First-principles data

Formula; Space group; Case; Theory; Result
intermetallic Ta2CrMn3; R-3m; W incorporated on the Ta sublattice (WTa), 1 out of 8; LDA; "DOS near EF (about ±0.4 eV) 1.385 states/eV per atom; spin polarisation near the Fermi level 5.68 %; total magnetization of the cell 9.738 μB; maximum spin magnetic moment on a single atom 0.835 μB"
rock-salt SnSe; Fm-3m; P substituting for Se, 1 in 16; SevenNet-l3i5 (machine-learned potential); energy of substitution 0.88 eV